BaAlBO3F2 in P-62c (+0.75% uniaxial deformation along [0001]) was studied in r²SCAN, where its energy relative to the unstrained structure equals 0.055 meV/atom and its uniaxial stress (tension positive) equals 0.630 GPa.
HfZrSi3 in Cc (under biaxial strain of -2.4% in the (001) plane) was studied in PET-OMat-S (machine-learned potential), where its energy relative to the unstrained structure equals 10.16 meV/atom and its average in-plane stress (σ_xx + σ_yy)/2 (tensile > 0) equals -4.050 GPa.
Within LDA, SnGeSeTe in Pm (+1.8% shear strain between [100] and [010]) is found to have an energy relative to the unstrained structure of 1.191 meV/atom and a shear stress of 0.827 GPa.
Within Tersoff (force field), ordered Ge0.25Si0.75 in Imm2 (under biaxial strain of +0.5% in the (010) plane) is found to have an energy relative to the unstrained structure of 0.663 meV/atom and an average in-plane stress (σ_xx + σ_yy)/2 (tensile > 0) of 1.029 GPa.
Within PET-OMat-S (machine-learned potential), Ba2ZnBiSb in Ima2 (+2.4% biaxial strain in the (100) plane, other dimensions held) is found to have an energy relative to the unstrained structure of 8.982 meV/atom and an average in-plane stress (σ_xx + σ_yy)/2 (tensile > 0) of 1.464 GPa.
Within GFN1-xTB (tight binding), ordered Si0.5Ge0.5 in Pmna ([100], [010] shear strain component = +1.5%) is found to have an energy relative to the unstrained structure of 0.498 meV/atom and a shear stress of 0.458 GPa.
2H-SnS2 ((0001) biaxial strain, ε_∥ = -2.4%, ε_⊥ = 0) was studied in r2SCAN+D3(BJ), where its energy relative to the unstrained structure equals 15.02 meV/atom and its average in-plane stress (σ_xx + σ_yy)/2 (tensile > 0) equals -4.600 GPa.
Within CHGNet 0.3.0 (machine-learned potential), PtNiGe2 in P2_1/c (-1.2% uniaxial deformation along [001]) (remark: doubtful: it relaxed to a cell whose proportions differ from the given one's by over 8%) is found to have an energy relative to the unstrained structure of 0.699 meV/atom and a uniaxial stress (tension positive) of -1.145 GPa.
SrPbTi2O6 in P4/mmm (under biaxial strain of -1% in the (001) plane) was studied in MACE-MPA-0+D3(BJ) (machine-learned potential), where its energy relative to the unstrained structure equals 2.756 meV/atom and its average in-plane stress (σ_xx + σ_yy)/2 (tensile > 0) equals -3.710 GPa.
ordered Al0.75In0.25N in Cm (-1.5% uniaxial deformation along [010]) was studied in r²SCAN, where its energy relative to the unstrained structure equals 2.483 meV/atom and its uniaxial stress (tension positive) equals -4.439 GPa.
cubic BaTiO3 in Pm-3m (+1.5% biaxial strain in the (110) plane, other dimensions held) was studied in rigid-ion Morse (force field), where its energy relative to the unstrained structure equals 6.877 meV/atom and its average in-plane stress (σ_xx + σ_yy)/2 (tensile > 0) equals 5.525 GPa.
SnO2 in P3121 (-0.5% biaxial strain in the (10-10) plane) was studied in PBE, where its energy relative to the unstrained structure equals 0.063 meV/atom and its average in-plane stress (σ_xx + σ_yy)/2 (tensile > 0) equals -0.148 GPa.
Nb2C in Pnma (+2.25% biaxial strain in the (001) plane) was studied in PET-OMAD-S (machine-learned potential), where its energy relative to the unstrained structure equals 15.81 meV/atom and its average in-plane stress (σ_xx + σ_yy)/2 (tensile > 0) equals 8.058 GPa.
Ru2PtAg in P3m1 (under biaxial strain of -1.5% in the (0001) plane) was studied in PET-MAD-S 1.6 (machine-learned potential), where its energy relative to the unstrained structure equals 10.72 meV/atom and its average in-plane stress (σ_xx + σ_yy)/2 (tensile > 0) equals -8.000 GPa.
Bi2Te3 in R-3m ((0001) biaxial strain, ε_∥ = +1%, ε_⊥ = 0) was studied in PBE+D3(BJ), where its energy relative to the unstrained structure equals 1.559 meV/atom and its average in-plane stress (σ_xx + σ_yy)/2 (tensile > 0) equals 0.870 GPa.
ScGe2NbO8 in I-4 (-1% uniaxial strain along [001]) was studied in PBEsol, where its energy relative to the unstrained structure equals 0.896 meV/atom and its uniaxial stress (tension positive) equals -2.541 GPa.